DFT results

crystal; space group; system; functional; remark; volume [Å^3/atom]
Sb₄Se₄TeS; #10; -; rVV10; -; 28.6
CsRbGeCl₄; #107; -; PBEsol; -; 31.8
RbTl₃Si₂Se₆; #1; -; r2SCAN; -; 31.1
ScNb₂Mn₃; #123; 4 GPa; r2SCAN; doubtful: the cells may be in different spin or electronic states, so their differences needn't come from the stated change; 16.4
BaMgAsH; #129; -; PET-MAD-S 1.6 (machine-learned potential); -; 23.2
Mg4RhPd2Au; R-3m; +2% uniaxial strain along [0001]; HISS+SOC; -; 16.0
ScIn₂GaN₄; #12; -; PBEsol; -; 11.5
Ti₅Te; #65; 8 GPa; PBEsol; -; 16.0